Calculated properties

crystal & symmetry & theory & result \\
\hline
K$_{2}$RaIrO$_{4}$ & I$\bar{4}$m2, #119 & DFT-r2SCAN & magnitude of the Ir spin magnetic moment with spin-orbit coupling 1.11 μ_B; magnitude of the O spin magnetic moment with spin-orbit coupling 0.26 μ_B \\
CoRu$_{4}$Ir$_{4}$ & I4/mmm, #139 & DFT-r2SCAN & optical dielectric constant (real part, 633 nm) -27; absorptive part ε$_{2}$ of the complex permittivity for 633 nm light 45 \\
Zr$_{2}$V$_{17}$ & R$\bar{3}$m, #166 & DFT-r2SCAN & N_4d(E$_{F}$) of Zr in states/(eV·Zr atom) 0.57; N_3d(E$_{F}$) of V in states/(eV·V atom) 0.80 \\
Sr$_{4}$MnFe$_{3}$O$_{12}$ & Im$\bar{3}$m, #229 & r²SCAN+U & d$_{NN}$(Fe–O) 1.92 Å; d$_{NN}$(Mn–O) 1.92 Å; d$_{NN}$(Sr–O) 2.72 Å \\
CeHoZn$_{2}$As$_{2}$O$_{2}$ & P4mm, #99 & DFT-r2SCAN & volume 17.7 Å^3/atom \\
MnPd$_{4}$Cu$_{2}$Te & R$\bar{3}$m, #166 & DFT-r2SCAN & magnitude of e²qQ/h at the Cu site 5.85 MHz; Cu NQR frequency ν$_{NQR}$ (highest line) 2.92 MHz \\
BaPd6As4 & P-6m2 & DFT-r2SCAN & color coordinate L* 73; a* value 6; CIELAB yellow-blue coordinate b* 4; CIE 1976 a,b chroma 7 \\
Hf$_{4}$CuGa$_{3}$ & Pmm2, #25 & DFT-r2SCAN & reflectivity (450 nm) 34 %; reflectivity (550 nm) 43 %; reflectivity (633 nm) 52 %; reflectivity (650 nm) 54 % \\
V4Al2CN & P-3m1 & DFT-r2SCAN & DOS at E$_{F}$ 0.56 per eV per atom \\
BaCu$_{6}$Si$_{2}$ & P4/mmm, #123 & DFT-r2SCAN & average Ba Bader charge 1.30 e; average Cu Bader charge -0.10 e; average Si Bader charge -0.35 e \\
MnHf$_{3}$Se$_{8}$ & R$\bar{3}$m, #166 & r²SCAN+rVV10 & Mn atomic magnetic moment μ(Mn) 3.41 μ_B \\
Pd$_{2}$Al & Pnma, #62 & DFT-r2SCAN & 44 component of the elastic stiffness tensor in Voigt notation 65.1 GPa; 55 component of the elastic stiffness tensor in Voigt notation 37.7 GPa; 66 component of the elastic stiffness tensor in Voigt notation 76.3 GPa \\
MnTeSe$_{4}$ & C2/m, #12 & r²SCAN+rVV10 & fractional change in magnetic moment per fractional change in volume -0.04; bulk modulus 27.1 GPa \\
Mn$_{2}$FeAlO$_{6}$ & P1, #1 & r²SCAN+U & Bader volume averaged over Mn sites 7.8 Å³; Bader volume averaged over Fe sites 7.8 Å³; Bader volume averaged over Al sites 3.3 Å³; Bader volume averaged over O sites 11.9 Å³ \\
La$_{2}$GeN & Cmcm, #63 & DFT-r2SCAN & color coordinate L* 67; a* value 1; CIELAB yellow-blue coordinate b* 1; CIE 1976 a,b chroma 1 \\
Ba$_{2}$Zn$_{2}$Ga$_{3}$ & C2/m, #12 & DFT-r2SCAN & number of 4p electrons per gallium atom in filled states 2.9; E$_{F}$-referenced center of mass of the occupied Ga 4p partial DOS -2.56 eV \\
Rb$_{2}$SiAs$_{2}$ & Ibam, #72 & r²SCAN+rVV10 & bandgap pressure coefficient α$_{P}$ 15.7 meV/GPa; theoretical volumetric deformation potential of the energy gap -0.36 eV; bulk modulus 23.0 GPa \\
TaNb2MoCo2 & Fmm2 & DFT-r2SCAN & 11 component of the elastic stiffness tensor in Voigt notation 385 GPa; 12 component of the elastic stiffness tensor in Voigt notation 153 GPa; 13 component of the elastic stiffness tensor in Voigt notation 159 GPa; 22 component of the elastic stiffness tensor in Voigt notation 324 GPa; 23 component of the elastic stiffness tensor in Voigt notation 217 GPa; 33 component of the elastic stiffness tensor in Voigt notation 336 GPa \\
ScAs$_{3}$S$_{6}$ & P2$_{1}$/m, #11 & GW (G0W0@r²SCAN) & theoretical electronic band gap 1.40 eV \\
BaUS3 & Imma & DFT-HSE06 & theoretical direct band gap 2.11 eV \\
Sr$_{2}$PtAu$_{3}$ & Pmm2, #25 & DFT-r2SCAN & d$_{NN}$(Pt–Au) 2.66 Å; NN Au–Au separation 2.72 Å; d$_{NN}$(Sr–Au) 3.26 Å; d$_{NN}$(Sr–Pt) 3.26 Å \\
Sm$_{2}$Cu$_{2}$In & P4/mbm, #127 & DFT-r2SCAN & main component V$_{zz}$ of the EFG tensor at Cu 5.27 ×10²¹ V/m²; EFG asymmetry parameter η at the Cu site 0.45; magnitude of e²qQ/h at the Cu site 28.0 MHz; Cu NQR frequency ν$_{NQR}$ (highest line) 14.5 MHz; main component V$_{zz}$ of the EFG tensor at In 9.65 ×10²¹ V/m²; EFG asymmetry parameter η at the In site 0.00 \\
WRh$_{2}$ & Pnma, #62 & DFT-r2SCAN & volume-specific absorption cross-section σ$_{abs}$/V of a small sphere in H₂O (400–700 nm) 7.0 μm²/μm³; volume-specific absorption cross-section σ$_{abs}$/V of a small sphere in H₂O (700–1350 nm) 2.8 μm²/μm³ \\
Cs2K4Cu2O5 & C2 & r²SCAN+U & main component V$_{zz}$ of the EFG tensor at Cs -10.4 ×10²¹ V/m²; EFG asymmetry parameter η at the Cs site 0.94; magnitude of e²qQ/h at the Cs site 0.865 MHz; Cs NQR frequency ν$_{NQR}$ (highest line) 0.168 MHz; main component V$_{zz}$ of the EFG tensor at Cu 3.12 ×10²¹ V/m²; EFG asymmetry parameter η at the Cu site 0.44 \\